DFT results

Formula & Case & Theory & Remark & Result \\
\hline
short-circuited RhAl(110)/wurtzite AlN(0001)/RhAl(110) capacitor & 8 cation planes thick, CsCl-type RhAl strained to fit the film, abrupt single-domain model, polarized from bottom to top, with one N moved from the film's outermost layer into the electrode at the bottom interface, one per 83 Å², neutral cell & PBEsol on r2SCAN+rVV10 geometries & not checked against measurements; the electrode is strained by up to 6.4%; an electrode reconstructed & E(N moved into electrode) − E(N on its original site) 2.47 eV \\
wurtzite Al$_{0.67}$Sc$_{0.33}$N(0001) capacitor with Ru(0001) electrodes under short-circuit boundary conditions & 8 cation planes thick, ordered alloy with zigzag chains of the rarer cation, hcp Ru strained to fit the film, abrupt single-domain model, polarized from bottom to top, with one N moved from the film's outermost layer into the electrode at the top interface, one per 83 Å², neutral cell & PBEsol on r2SCAN+rVV10 geometries & not checked against measurements & E(N moved into electrode) − E(N on its original site) 2.66 eV \\
(0001)-oriented wurtzite AlN between short-circuited oxygen-terminated RuO$_{2}$(101) electrodes & 8 cation planes thick, rutile RuO2 strained to fit the film, single domain, polarized from bottom to top, with one N moved from the film's outermost layer into the electrode at the bottom interface, one per 50 Å², neutral cell & RPBE on r2SCAN+rVV10 geometries & not checked against measurements; an electrode reconstructed; the vacancy moved or changed its form; the defect may be spread over several sites & E(N moved into electrode) − E(N on its original site) -0.94 eV \\
a shorted capacitor of wurtzite AlN (0001) between NiAl(110) electrodes & 8 cation planes thick, CsCl-type NiAl strained to fit the film, abrupt single-domain model, polarized from bottom to top, with one N moved from the film's outermost layer into the electrode at the bottom interface, one per 42 Å², neutral cell & r2SCAN+rVV10 & not checked against measurements; the electrode is strained by up to 6.0%; an electrode reconstructed & E(N moved into electrode) − E(N on its original site) 4.00 eV; Bader electron transfer ΔN (defect → bottom-electrode atoms) -1.35; net electrons gained by the top electrode's host atoms from the defect (QTAIM) 0.06; Bader charge, displaced N atom -1.62 e; depth of the moved N inside the electrode, from its first metal plane 0.56 Å \\